Computed values

compound; symmetry; system; method; remark; result
scandium trialuminide; Pm-3m, No. 221; freestanding 0.61-nm-thick (100)-oriented thin film, 3 atomic planes, Al termination on each side, ordered F adsorption on the top surface at 6 atoms nm⁻²; r2SCAN meta-GGA; this method missed its lab check on elements' work functions; average work function of the top and bottom surfaces 4.19 eV
pseudomorphic Pt overlayer on bare TiN(111)-Ti; -; 1 monolayer; r2SCAN+rVV10; the slab's magnetism may be an artefact; "Φ 4.41 eV; min. distance, first deposited layer to substrate titanium atoms 2.63 Å; Bader charge q per atom, first atomic layer -0.71 e; absolute value of the Hirshfeld-projected spin moment per atom, top layer 0.00 μB; d-band centre of the outermost atomic layer, referenced to the Fermi energy -2.79 eV"
adlayer of Cp on Si-terminated tetragonal MoSi2(112); -; in-plane cell area 1.65 nm²; rev-vdW-DF2; -; "Φ at 0.6 adsorbates per nm² 4.34 eV; mean atoms-in-molecules (Bader) net charge per adsorbate at 0.6 per square nanometre -1.58 e; Φ at 1.2 adsorbates per nm² 4.16 eV; mean atoms-in-molecules (Bader) net charge per adsorbate at 1.2 per square nanometre -1.62 e; Φ at 1.8 adsorbates per nm² 4.27 eV; mean atoms-in-molecules (Bader) net charge per adsorbate at 1.8 per square nanometre -1.27 e"
I-adatom-covered HfSi(210) (Si-terminated, axes b < c < a); -; in-plane cell area 1.07 nm²; rev-vdW-DF2; -; "Φ at 6.5 adsorbates per nm² 5.07 eV; mean atoms-in-molecules (Bader) net charge per adsorbate at 6.5 per square nanometre -0.43 e; Φ at 7.5 adsorbates per nm² 5.19 eV; mean atoms-in-molecules (Bader) net charge per adsorbate at 7.5 per square nanometre -0.40 e"
adsorbed Cl atoms on the Si-terminated IrSi(011) facet (b < a < c setting); -; in-plane cell area 1.57 nm²; rev-vdW-DF2; -; "Φ at 10.2 adsorbates per nm² 6.00 eV; mean atoms-in-molecules (Bader) net charge per adsorbate at 10.2 per square nanometre -0.51 e"
O/ScSi(010) (adatom layer, Sc/Si-terminated surface, c < a < b); -; in-plane cell area 1.16 nm²; rev-vdW-DF2; "lies above a mixture of thinner and denser layers in rev-vdW-DF2; the program warned about an electronic state"; "Φ at 5.2 adsorbates per nm² 3.89 eV; mean atoms-in-molecules (Bader) net charge per adsorbate at 5.2 per square nanometre -1.41 e; Φ at 6.9 adsorbates per nm² 3.89 eV; mean atoms-in-molecules (Bader) net charge per adsorbate at 6.9 per square nanometre -1.44 e"
an adlayer of atomic H on Al/Ni-terminated NiAl(110); -; 0.94 nm² cell; rev-vdW-DF2; the surface itself rearranges; "Φ at 21.3 adsorbates per nm² 4.57 eV; mean atoms-in-molecules (Bader) net charge per adsorbate at 21.3 per square nanometre -0.51 e; Φ at 23.4 adsorbates per nm² 4.74 eV; mean atoms-in-molecules (Bader) net charge per adsorbate at 23.4 per square nanometre -0.52 e"
H-covered Pd(111) at a coverage of 3.8 H atoms/nm², starting from the clean surface; -; surface area of 0.79 nm² per cell; rev-vdW-DF2//r2SCAN+rVV10; "its electronic state is in doubt; r2SCAN+rVV10 missed its lab check on level shifts; r2SCAN+rVV10's magnetism here may be an artefact"; "Φ 5.56 eV; work function change upon surface modification 0.06 eV"
bare TiN(100); -; inhibitor layer of methanethiol (bound by MeSH → CH3S* + ½ H2), 1.78 nm² cell, 0.6 molecules per nm²; r2SCAN+rVV10; its electronic state is in doubt; Φ 3.10 eV
one Zr atom on free-standing graphene with a divacancy; -; where it lands, in a periodic sheet of 70 atoms; r2SCAN+rVV10; -; work function Φ from the vacuum level on the atom's side 3.65 eV
platinum silicide; Pnma, No. 62; freestanding NW (wire axis ∥ [100], D = 0.74 nm), 16-atom Pt8Si8 repeat unit; r2SCAN meta-GGA; "this method missed its lab check on elements' work functions; partly reconstructed from the ideal cut; counted from a Fermi level inside its gap"; work function Φ 4.82 eV
layer of adsorbed CHC on silicon-terminated TiSi2 (111) with the C54 structure (Strukturbericht); -; in-plane cell area 1.36 nm²; rev-vdW-DF2; -; "Φ at 0.7 adsorbates per nm² 4.60 eV; mean atoms-in-molecules (Bader) net charge per adsorbate at 0.7 per square nanometre -2.46 e; Φ at 2.9 adsorbates per nm² 4.39 eV; mean atoms-in-molecules (Bader) net charge per adsorbate at 2.9 per square nanometre -2.35 e"
Ru (10-10) surface, no adsorbates; -; surface area of 0.92 nm² per cell; r2SCAN+rVV10; r2SCAN+rVV10's magnetism here may be an artefact; Φ 4.86 eV
N-covered Cu(100) at a coverage of 1.0 N atoms/nm², starting from the clean surface; -; surface area of 1.01 nm² per cell; rev-vdW-DF2//r2SCAN+rVV10; r2SCAN+rVV10 missed its lab check on level shifts; "Φ 4.85 eV; work function change upon surface modification 0.09 eV"
atomic Al adsorbed on Al/Ru-terminated RuAl(110); -; in-plane cell area 1.01 nm²; rev-vdW-DF2; -; "Φ at 11.8 adsorbates per nm² 4.46 eV; mean atoms-in-molecules (Bader) net charge per adsorbate at 11.8 per square nanometre 0.61 e; Φ at 15.8 adsorbates per nm² 4.39 eV; mean atoms-in-molecules (Bader) net charge per adsorbate at 15.8 per square nanometre 0.40 e"
aluminum; Fm-3m, No. 225; freestanding 0.46-nm-thick (111)-oriented thin film, 2-atomic-layer-thick film; r2SCAN meta-GGA; this method missed its lab check on elements' work functions; work function Φ 4.22 eV